Computed values

| formula | space group | functional | specific surface energy [J m⁻²] |
|---|---|---|---|
| (100) Zr2Ti5Al13 surface | #123 | DFT-r2SCAN | 1.7 |